Calculated properties

Compound & System & Theory & Remark & Fermi energy measured from the bottom of the conduction band for rigid filling of the undoped host bands with as many electrons [eV] & g(EF) of the undoped host in the rigid-band model at equal electron concentration [per eV per cm³] \\
\hline
InN (P63mc) with Te on 1.39% of the N sites (4.5×10²⁰ cm⁻³) & periodic array of neutral dopants, at the undoped r2SCAN lattice, no spin-orbit coupling & LAK on r2SCAN geometries & not checked against measurements & 1.178 & 1e+21 \\